Simulation summary

Crystal & Space group & Case & Method & Bader charge of the Be atom in charge state +2 [e] & Bader charge of the Be atom in charge state +1 [e] & Bader charge of the Be atom in charge state -1 [e] \\
\hline
Al$_{7}$BN$_{8}$ & Cm & Be incorporated on the Al sublattice (BeAl), ordered-alloy cell, site 4b, N coordination number 4, mean interatomic distance to these N atoms 1.90 Å & DFT (r2SCAN) & 1.73 & 1.72 & 1.73 \\